Calculated properties

AtCd4I7 in Cm by SCAN+rVV10 → theoretical direct gap Eg,dir 2.242 eV
Ba2Bi2O5 in Ima2, -4.5% biaxial strain parallel to (001), zero out-of-plane strain by DFT-PBEsol (remark: doubtful: two programs disagree under PBEsol) → theoretical band gap 0.71 eV
Y3InTe6 in R3m, on the lattice of Bi3InTe6 by HSE06+D3(BJ) → theoretical direct gap Eg,dir 1.552 eV
Au2CuIn2 in P-3m1 by vdW-DF2 (remark: doubtful: it includes the strain energy of another functional's geometry) → enthalpy of formation 0.13 eV per atom